Calculated properties

HfTaSi in No. 38
functional: SCAN
remark: doubtful: the average over energy may be far from the value at the Fermi level itself, and can even change the other way
D(E) averaged from about 0.4 eV below to about 0.4 eV above E_F: 0.637 states/eV per atom

ordered Hf0.5Zr0.5NbN2 in No. 25
functional: DFT-LDA
D(E) averaged from about 0.4 eV below to about 0.4 eV above E_F: 0.371 states/eV per atom

MnFePdNi5 in No. 123
functional: DFT (PBE)
D(E) averaged from about 0.4 eV below to about 0.4 eV above E_F: 0.743 states/eV per atom
near-E_F spin polarization: -27.49 %
highest spin magnetic moment among all atomic sites: 3.422 μB

TaWSe4, neutral missing Ta atom (VTa) in a sheet, simulation box of 36 atoms
functional: DFT (PBEsol)
remark: doubtful
D(E) averaged from about 0.4 eV below to about 0.4 eV above E_F: 0.501 states/eV per atom

δ-MoN in No. 186, neutral H at an interstitial site (H(i)), simulation box of 32 atoms
functional: DFT-LDA
D(E) averaged from about 0.4 eV below to about 0.4 eV above E_F: 0.401 states/eV per atom

ordered Si0.5Ge0.2Sn0.3 in No. 160, P-on-Si substitution (PSi) (site 3 of 5), dopant: P, 20%
functional: DFT-LDA
remark: doubtful
D(E) averaged from about 0.4 eV below to about 0.4 eV above E_F: 0.173 states/eV per atom

NbMo2CN2 in No. 156
functional: rVV10
D(E) averaged from about 0.4 eV below to about 0.4 eV above E_F: 0.309 states/eV per atom

Ti2W2AlC3 in P3m1, Ge substituting for Al (next to 6 Al and 6 Ti), 16.7% Ge
functional: DFT (r2SCAN)
D(E) averaged from about 0.4 eV below to about 0.4 eV above E_F: 0.296 states/eV per atom

Ga2NAs in R3m, Te substituting for As, 25% Te
functional: DFT (PBE)
D(E) averaged from about 0.4 eV below to about 0.4 eV above E_F: 0.155 states/eV per atom

RuIr2NiSi8 in No. 65
functional: DFT (PBEsol)
D(E) averaged from about 0.4 eV below to about 0.4 eV above E_F: 0.352 states/eV per atom

WTi3C4 in No. 12
functional: DFT (PBEsol)
D(E) averaged from about 0.4 eV below to about 0.4 eV above E_F: 0.277 states/eV per atom

Hf5N5O2 in No. 12, neutral missing O atom (VO), simulation box of 36 atoms
functional: DFT (PBE)
D(E) averaged from about 0.4 eV below to about 0.4 eV above E_F: 0.141 states/eV per atom

rock-salt TiN in No. 225
functional: DFT-LDA
D(E) averaged from about 0.4 eV below to about 0.4 eV above E_F: 0.418 states/eV per atom

Ta in No. 229, Mn on a lattice site (MnTa), dopant: Mn, 12.5%
functional: DFT (r2SCAN)
D(E) averaged from about 0.4 eV below to about 0.4 eV above E_F: 1.135 states/eV per atom

HfNb2CN2 in No. 164, Zr-on-Nb substitution (ZrNb), dopant: Zr, 25%
functional: WC
D(E) averaged from about 0.4 eV below to about 0.4 eV above E_F: 0.328 states/eV per atom

PtBiTe in P213, Se substituting for Te, 1 in 8
functional: DFT (r2SCAN)
D(E) averaged from about 0.4 eV below to about 0.4 eV above E_F: 0.427 states/eV per atom

LaIn in No. 139
functional: DFT-LDA
D(E) averaged from about 0.4 eV below to about 0.4 eV above E_F: 0.917 states/eV per atom

Cu in Fm-3m, Hf substituting for Cu, 1 in 27
functional: vdW-DF
D(E) averaged from about 0.4 eV below to about 0.4 eV above E_F: 0.329 states/eV per atom

La2FeCoSi2 in No. 115, Ge-on-Si substitution (GeSi), 1/8 substitution
functional: DFT (PBE)
D(E) averaged from about 0.4 eV below to about 0.4 eV above E_F: 0.677 states/eV per atom

Sc2FeCoRh2 in No. 12
functional: DFT-LDA
D(E) averaged from about 0.4 eV below to about 0.4 eV above E_F: 0.957 states/eV per atom
near-E_F spin polarization: -15.25 %
highest spin magnetic moment among all atomic sites: 2.201 μB

AgAl4 in No. 187, Sn-on-Al substitution (SnAl) (site 3 of 5), 1/32 substitution
functional: LAK
D(E) averaged from about 0.4 eV below to about 0.4 eV above E_F: 0.353 states/eV per atom

CuCr2S4 in No. 141, neutral Cu antisite on the Cr site (CuCr), simulation box of 28 atoms
functional: DFT (r2SCAN)
D(E) averaged from about 0.4 eV below to about 0.4 eV above E_F: 0.377 states/eV per atom
near-E_F spin polarization: 43.82 %
total spin magnetic moment of the cell: 15.99 μB
highest spin magnetic moment among all atomic sites: 2.593 μB

Hf2ZrCN2 in No. 156
functional: DFT (PBE)
D(E) averaged from about 0.4 eV below to about 0.4 eV above E_F: 0.274 states/eV per atom

Au2GaSn2Sb in No. 115
functional: DFT (PBE)
remark: doubtful
D(E) averaged from about 0.4 eV below to about 0.4 eV above E_F: 0.485 states/eV per atom